Computed values

bixbyite In2O3 (Ia-3), F on O's site next to a vacancy of In, charge -2, on the In site with 6 O at 2.18 Å
functional: r2SCAN meta-GGA
remark: such values missed their lab check
initial-state chemical shift of the oxygen 1s binding energy for one atom 3.6 Å from the centre of the defect, referenced to the perfect lattice: -1.63 eV

monoclinic InGaZnO₄ (P2/m), Ga–vacancy complex (Ga_{Zn}–Va_{In}), Ga and Zn ordered in rows, charge -2, on the In site with 6 O at 2.15 to 2.21 Å
functional: r2SCAN meta-GGA
remark: such values missed their lab check
initial-state O 1s core-level binding energy shift relative to the pristine crystal for an atom 4.0 Å from the defect center (higher value of 2 inequivalent site types at that distance): -0.13 eV

alpha-Al2O3 (R-3c), Ru on Al's site, charge -1
functional: r2SCAN meta-GGA
remark: such values missed their lab check
oxygen 1s initial-state chemical shift in binding energy, referenced to the perfect lattice and averaged over the 3 atoms in the lower-valued of 2 distinct sets lying 2.1 Å from the centre of the defect: -0.75 eV
initial-state O 1s core-level binding energy shift relative to the pristine crystal, averaged over 3 atoms at 2.1 Å from the defect center (higher value of 2 inequivalent site types at that distance): -0.41 eV
initial-state O 1s BE shift vs. the perfect crystal (avg. of 3 atoms, 3.3 Å from defect center): -0.38 eV

monoclinic HfO2 (P21/c), N on O's site next to Sn on Hf's site, charge -1, on the O site with 4 Hf at 2.14 to 2.25 Å
functional: r2SCAN meta-GGA
remark: such values missed their lab check
initial-state chemical shift of the oxygen 1s binding energy for one atom 2.3 Å from the centre of the defect, referenced to the perfect lattice: -0.23 eV
initial-state O 1s core-level binding-energy shift relative to the perfect crystal (single atom 2.4 Å from the defect center, lower value of the 2 inequivalent sites at that distance): -0.69 eV
initial-state O 1s core-level binding energy shift relative to the pristine crystal for an atom 2.4 Å from the defect center (higher value of 2 inequivalent site types at that distance): -0.14 eV
initial-state O 1s core-level binding-energy shift relative to the perfect crystal (single atom 2.7 Å from the defect center, lower value of the 2 inequivalent sites at that distance): -0.16 eV
initial-state O 1s core-level binding energy shift relative to the pristine crystal for an atom 2.7 Å from the defect center (higher value of 2 inequivalent site types at that distance): -0.10 eV
initial-state chemical shift of the oxygen 1s binding energy for one atom 3.1 Å from the centre of the defect, referenced to the perfect lattice: -0.15 eV

alpha-quartz SiO2 (P3221), Hf on Si's site next to interstitial H, charge -1
functional: r2SCAN meta-GGA
remark: such values missed their lab check
initial-state chemical shift of the oxygen 1s binding energy for one atom 3.0 Å from the centre of the defect, referenced to the perfect lattice: -1.20 eV
initial-state chemical shift of the oxygen 1s binding energy for one atom 3.2 Å from the centre of the defect, referenced to the perfect lattice: -0.78 eV
initial-state chemical shift of the oxygen 1s binding energy for one atom 3.5 Å from the centre of the defect, referenced to the perfect lattice: -0.79 eV
initial-state chemical shift of the oxygen 1s binding energy for one atom 3.7 Å from the centre of the defect, referenced to the perfect lattice: -1.79 eV

monoclinic ordered Hf₀.₅Zr₀.₅O₂ (Pc), Y–vacancy complex (Y_{Hf}–Va_{O}), polar orthorhombic phase, Hf and Zr in alternate (001) planes, charge +1, on the O site with 2 Hf at 2.04 to 2.13 Å and 1 Zr at 2.17 Å
functional: r2SCAN meta-GGA
remark: such values missed their lab check
initial-state chemical shift of the oxygen 1s binding energy for one atom 2.2 Å from the centre of the defect, referenced to the perfect lattice: 0.12 eV
initial-state chemical shift of the oxygen 1s binding energy for one atom 2.4 Å from the centre of the defect, referenced to the perfect lattice: 0.05 eV
initial-state O 1s core-level binding-energy shift relative to the perfect crystal (single atom 2.5 Å from the defect center, lower value of the 2 inequivalent sites at that distance): -0.10 eV
initial-state O 1s core-level binding energy shift relative to the pristine crystal for an atom 2.5 Å from the defect center (higher value of 2 inequivalent site types at that distance): 0.51 eV
initial-state chemical shift of the oxygen 1s binding energy for one atom 2.7 Å from the centre of the defect, referenced to the perfect lattice: -0.09 eV
initial-state chemical shift of the oxygen 1s binding energy for one atom 2.9 Å from the centre of the defect, referenced to the perfect lattice: -0.15 eV

tetragonal ZrSiO₄ (I4₁/amd), N incorporated on the O sublattice (N_{O}), charge -1
functional: r2SCAN meta-GGA
remark: such values missed their lab check
initial-state O 1s core-level binding-energy shift relative to the perfect crystal (single atom 4.2 Å from the defect center, lower value of the 2 inequivalent sites at that distance): -0.52 eV
initial-state O 1s core-level binding energy shift relative to the pristine crystal, averaged over 2 atoms at 4.2 Å from the defect center (higher value of 2 inequivalent site types at that distance): -0.41 eV

rutile SnO₂ (P4₂/mnm), H at an interstitial site (Hᵢ), charge +1
functional: r2SCAN meta-GGA
remark: such values missed their lab check
initial-state O 1s BE shift vs. the perfect crystal (avg. of 2 atoms, 3.5 Å from defect center): 0.44 eV

cubic Y2O3 (Ia-3), interstitial H next to interstitial O, charge -1
functional: r2SCAN meta-GGA
remark: such values missed their lab check
initial-state O 1s BE shift vs. the perfect crystal (avg. of 2 atoms, 3.5 Å from defect center): -0.19 eV
initial-state chemical shift of the oxygen 1s binding energy for one atom 3.6 Å from the centre of the defect, referenced to the perfect lattice: -0.25 eV

wurtzite ZnO (P63mc), In on Zn's site next to Sn on Zn's site, charge +1
functional: r2SCAN meta-GGA
remark: such values missed their lab check
initial-state chemical shift of the oxygen 1s binding energy for one atom 1.6 Å from the centre of the defect, referenced to the perfect lattice: 0.67 eV
initial-state O 1s BE shift vs. the perfect crystal (avg. of 2 atoms, 2.6 Å from defect center): 0.74 eV
initial-state O 1s BE shift vs. the perfect crystal (avg. of 2 atoms, 2.8 Å from defect center): 0.74 eV
initial-state O 1s core-level binding-energy shift relative to the perfect crystal (single atom 3.4 Å from the defect center, lower value of the 2 inequivalent sites at that distance): 0.74 eV
initial-state O 1s core-level binding energy shift relative to the pristine crystal for an atom 3.4 Å from the defect center (higher value of 2 inequivalent site types at that distance): 1.08 eV
initial-state chemical shift of the oxygen 1s binding energy for one atom 3.6 Å from the centre of the defect, referenced to the perfect lattice: 0.45 eV

baddeleyite (ZrO₂), vacancy–vacancy complex (Va_{O}–Va_{Zr}), charge -2, on the O site with 3 Zr at 2.05 to 2.16 Å
functional: r2SCAN meta-GGA
remark: such values missed their lab check
initial-state chemical shift of the oxygen 1s binding energy for one atom 2.2 Å from the centre of the defect, referenced to the perfect lattice: -0.73 eV
initial-state chemical shift of the oxygen 1s binding energy for one atom 2.3 Å from the centre of the defect, referenced to the perfect lattice: -1.10 eV
initial-state chemical shift of the oxygen 1s binding energy for one atom 2.5 Å from the centre of the defect, referenced to the perfect lattice: -0.98 eV
initial-state chemical shift of the oxygen 1s binding energy for one atom 2.6 Å from the centre of the defect, referenced to the perfect lattice: -0.86 eV
initial-state chemical shift of the oxygen 1s binding energy for one atom 3.0 Å from the centre of the defect, referenced to the perfect lattice: -0.06 eV
initial-state O 1s core-level binding-energy shift relative to the perfect crystal (single atom 3.1 Å from the defect center, lower value of the 2 inequivalent sites at that distance): -0.31 eV

β-Ga₂O₃ (C2/m), Al–H complex (Al_{Ga}–Hᵢ), charge +1, on the Ga site with 6 O at 1.94 to 2.08 Å
functional: r2SCAN meta-GGA
remark: such values missed their lab check
initial-state O 1s BE shift vs. the perfect crystal (avg. of 2 atoms, 1.5 Å from defect center): 0.29 eV
initial-state chemical shift of the oxygen 1s binding energy for one atom 2.0 Å from the centre of the defect, referenced to the perfect lattice: 0.32 eV
initial-state chemical shift of the oxygen 1s binding energy for one atom 2.2 Å from the centre of the defect, referenced to the perfect lattice: 2.20 eV
initial-state chemical shift of the oxygen 1s binding energy for one atom 2.8 Å from the centre of the defect, referenced to the perfect lattice: 0.15 eV
initial-state O 1s BE shift vs. the perfect crystal (avg. of 2 atoms, 3.0 Å from defect center): 0.23 eV
initial-state O 1s BE shift vs. the perfect crystal (avg. of 2 atoms, 3.5 Å from defect center): 0.39 eV

anatase TiO₂, Zn incorporated on the Ti sublattice (Zn_{Ti}), charge -2
functional: r2SCAN meta-GGA
remark: such values missed their lab check
initial-state O 1s BE shift vs. the perfect crystal (avg. of 4 atoms, 2.0 Å from defect center): -0.34 eV
initial-state O 1s BE shift vs. the perfect crystal (avg. of 2 atoms, 2.2 Å from defect center): -0.48 eV
initial-state chemical shift of the oxygen 1s binding energy for one atom 3.9 Å from the centre of the defect, referenced to the perfect lattice: -0.14 eV

cubic MgO (Fm3̄m), Ge incorporated on the Mg sublattice (Ge_{Mg}), charge +2
functional: r2SCAN meta-GGA
remark: such values missed their lab check
initial-state O 1s BE shift vs. the perfect crystal (avg. of 6 atoms, 1.9 Å from defect center): 1.83 eV